Computed values

ordered W<sub>0.75</sub>Mo<sub>0.25</sub>O<sub>3</sub> (space group P4), +1.5% biaxial strain in (001), no Poisson relaxation / GGA-PBE / lowest zone-centre optic mode frequency (negative when imaginary): -415.3 cm⁻¹
NiAs-type MoN (space group P63/mmc), -1.6% biaxial strain in the (11-20) plane / SevenNet-l3i5 (machine-learned potential) / strain energy: 9.471 meV atom⁻¹ / average in-plane normal stress (+ tensile, − compressive): -9.198 GPa
MoSSe (space group P-6m2), -2.4% strain applied along the [1-100] axis / HSE06@PBE / calculated minimum direct band gap: 1.483 eV
berlinite (AlO<sub>4</sub>P), -2.4% biaxial strain in (11-20), no Poisson relaxation / r²SCAN / shortest Al–X distance (X in the first shell): 1.730 Å / longest Al–neighbour distance in the first coordination sphere: 1.741 Å